First-principles data

HfSiO4 (amorphous), reaction Hf-O + H2S → Hf-SH + H-O of one molecule with one Hf-O bond, at one 2 Å bond picked for a low transition state, with the attacked Hf bonded to 6 O, and the leaving O to 1 Si and 1 Hf at an angle of 164° to the bond, at the transition state / r2SCAN+rVV10 (remark: a learned potential made the glass; other bonds change too; the attacked bond doesn't fully break; a higher saddle may lie on the way) / Bader charge on Hf at the site of attack 2.65 e / leaving O Bader charge -1.46 e / net Bader charge on the reacting molecule's S -0.51 e / Bader charge on the transferred H atom 0.39 e
Hf2Si2O5N2 (amorphous), reaction Hf-O + H2 → Hf-H + H-O of one molecule with one Hf-O bond, at one 2.33 Å bond picked as typical, with the attacked Hf bonded to 5 O and 2 N, and the leaving O to 1 Si and 2 Hf at angles of 87° and 108° to the bond, before the molecule comes / r2SCAN+rVV10 (remark: a learned potential made the glass) / Bader charge on Hf at the site of attack 2.57 e / leaving O Bader charge -1.49 e